Computed values

Q: What does PBEsol give for ordered Mg₀.₅Zn₀.₅GeP₂ [I4̄, tetragonal]?
A: The ΔEf is -0.24 eV atom⁻¹.

Task: estimate the r²SCAN result for Ti5CN4 [P-6m2].
Answer: N(E) within ~0.2 eV of EF 0.371 states/eV per atom, spin polarization near EF -12.58 % and largest atomic spin magnetic moment 0.610 μ_B

Task: estimate the HISS result for La7In [Fm-3m].
Answer: frequency of the lowest Γ-point optical mode (negative values denote imaginary frequencies) -25.83 1/cm

Q: What does HISS give for Li₂HgSiSe₄ [I4̄2m, tetragonal]?
A: The volume is 23.6 Å3/atom.

Task: estimate the SCAN result for Li3InAl2Se6 [I-4] (remark: doubtful: it includes the strain energy of another functional's geometry).
Answer: ΔEf -1.17 eV atom⁻¹

Q: What does rSCAN give for RbKPtC₂ [P3m1, trigonal]?
A: The ΔEf is -0.18 eV atom⁻¹.

Task: estimate the HISS+SOC result for CoPtSi₄ [P4/mmm, tetragonal] (pressurized to 6 GPa).
Answer: calculated band gap Eg 0.00 eV

Q: What does r²SCAN give for Cs₂Te [Fm3̄m, cubic]?
A: The volume is 60.1 Å3/atom.

Q: What does PBEsol give for AlB₃P₄ [R3m, rhombohedral]?
A: The bulk modulus is 125 GPa.

Q: What does r²SCAN give for Ti₂GaGe₃ [Amm2, orthorhombic] ((001)-plane biaxial strain: +0.8%) (remark: without LO-TO splitting)?
A: The highest Γ-point phonon frequency is 288 1/cm.

Q: What does r²SCAN give for wurtzite MgTe [P63mc] (+4.5% shear strain between [11-20] and [1-100])?
A: The frequency of the lowest Γ-point optical mode (negative values denote imaginary frequencies) is 40.38 1/cm, the orientationally averaged electronic relative permittivity εr,∞ is 4.959 and the isotropically averaged refractive index n(λ → ∞) is 2.227.

Q: What does r²SCAN give for SrBiSe₃ [C2/m, monoclinic]?
A: The frequency of the lowest Γ-point optical mode (negative values denote imaginary frequencies) is 39.60 1/cm.

Task: estimate the PBEsol+D3(BJ) result for chalcopyrite AgInTe₂ (uniaxial [110] strain of +0.75%).
Answer: strain-induced change in total energy 0.224 meV per atom and uniaxial stress (+ tensile, − compressive) 0.298 GPa

Task: estimate the PBEsol+D3 result for CsKPbF₆ [P3m1, trigonal] ((0001) in-plane biaxial strain of -3%, no out-of-plane cell relaxation).
Answer: half-trace of the in-plane stress tensor (compression negative) -2.376 GPa

Q: What does PET-OMAD-S (machine-learned potential) give for kesterite Li₂CuPS₄?
A: The bulk modulus is 47 GPa.

Task: estimate the HSE06 result for HfAuAgZn [F4̄3m, cubic].
Answer: C44 61.11 GPa and Poisson's ratio (Hill) 0.397

Task: estimate the r2SCAN+D3(BJ) result for Sn₂TiSe₆ [R3̄, rhombohedral] (remark: without LO-TO splitting).
Answer: highest Γ-point phonon frequency 261 1/cm

In the lab, unstrained CuAlS2 (chalcopyrite, I-42d) shows a refractive index of 2.4.
Task: estimate the r²SCAN result for chalcopyrite CuAlS₂ (uniaxial [001] strain of +1%).
Answer: frequency of the lowest Γ-point optical mode (negative values denote imaginary frequencies) 82.96 1/cm, orientationally averaged electronic relative permittivity εr,∞ 6.002, isotropically averaged refractive index n(λ → ∞) 2.450 and refractive index difference ne − no -0.008

Task: estimate the PBEsol result for SrPt₂ZnGa [I4̄m2, tetragonal].
Answer: volume 19.5 Å3/atom

Task: estimate the HSE06 result for ordered Zr₀.₅Ti₀.₅PdCuIn [P4̄m2, tetragonal].
Answer: ΔEf -0.54 eV atom⁻¹

Q: What does r²SCAN give for Ca₆Se₃O₂ [C2/m, monoclinic] ((001)-plane biaxial strain: +0.5%)?
A: The distance from selenium to the furthest atom in its first coordination sphere is 2.924 Å and the (001) out-of-plane strain is -0.273 %.

Task: estimate the PBEsol result for SrPbF₆ [R3̄, rhombohedral].
Answer: ε(0) 5.3

Q: What does HSE06 give for ZrFe4Au [F-43m] (-1.5% biaxial strain in the (001) plane)?
A: The N(E) within ~0.2 eV of EF is 0.514 states/eV per atom, the spin polarization near EF is -8.46 %, the largest atomic spin magnetic moment is 2.993 μ_B, the strain-induced change in total energy is 4.950 meV per atom and the half-trace of the in-plane stress tensor (compression negative) is -3.769 GPa.

Q: What does PBEsol give for Ca₂PdPtN₂ [Pmmm, orthorhombic]?
A: The volume is 16.4 Å3/atom.